Simulation summary

| compound | space group | theory | density [g/cm³] | energy above competing phases [meV/atom] | cohesive energy [eV/atom] |
|---|---|---|---|---|---|
| Ba4Sb2O | I4mm | r²SCAN | 5.23 | -75 | 4.09 |
| CrSrSb | P4/nmm | r²SCAN | 5.23 | 78 | 3.31 |